r²SCAN gives trigonal Zn19S18 (zinc sulfide) (P3m1) a net magnetic moment of 0.00 μB/atom.

r²SCAN predicts that KLaWO5 (P212121) has a net magnetic moment of 0.00 μB/atom.

r2SCAN+rVV10 predicts that cubic Ce4Sn3 intermetallic (I-43d) (remark: the magnetic order is undecided) has a net magnetic moment of 0.00 μB/atom.

r2SCAN0 predicts that rhombohedral Ba31NO31Y (R3m) has a net magnetic moment of 0.00 μB/atom.

r²SCAN gives BaZn3(NH2)3ClF4 (P1) a net magnetic moment of 0.00 μB/atom.

PBE0 predicts that triclinic Ba7Ca8O32Zn (P1) has a net magnetic moment of 0.00 μB/atom.

r²SCAN predicts that monoclinic KNa2AuO2 (potassium sodium gold oxide) (C2/c) has a net magnetic moment of 0.00 μB/atom.

r2SCAN+rVV10 predicts that trigonal S3Si2 (P-31m) has a net magnetic moment of 0.00 μB/atom.

r²SCAN gives tetragonal Hf3Os2Sb2 (hafnium osmium antimonide) (I4/mmm) a net magnetic moment of 0.00 μB/atom.

r²SCAN gives monoclinic As2Cs2Li2Se2W (P2/c) a net magnetic moment of 0.00 μB/atom.

r²SCAN gives tetragonal Mg3Si2 (magnesium silicide) (P4/mbm) a net magnetic moment of 0.00 μB/atom.

r2SCAN+rVV10 predicts that tetragonal Ac3GeTe2 (I4/mmm) has a net magnetic moment of 0.00 μB/atom.